Computed values

r2SCAN on r2SCAN+rVV10 geometries run on hydroxylated monoclinic HfO2(-111), with 2.3 terminal OH and 2.3 bridging OH per nm², surface Hf atom (bonded to 6 O, and to O of the adsorbate; 1.8 Å below the adsorbate-free surface's top heavy atom) beside intact adsorbed EtCOOH, coverage 0.76 per nm² (remark: at best metastable, as a reacted form is lower) finished: Bader charge of Hf (ground state) = 2.69 e, Bader charge of Hf (with the core hole, counting its charge) = 2.83 e